DFT results

crystal & functional & remark & shortest bond from adsorbate Hf to surface N [Å] & shortest bond from adsorbate Hf to surface Hf [Å] & shortest bond from adsorbate C to surface Hf [Å] & shortest bond from adsorbate H to surface Hf [Å] & longest Hf-C bond length within the adsorbate [Å] & longest C-C bond length within the adsorbate [Å] \\
\hline
Hf(MeCp)(NH3) adsorbed on Hf/N-terminated HfN(100) & rev-vdW-DF2 & the program warned about an electronic state & 2.16 & 3.15 & 2.66 & 2.31 & 2.56 & 1.50 \\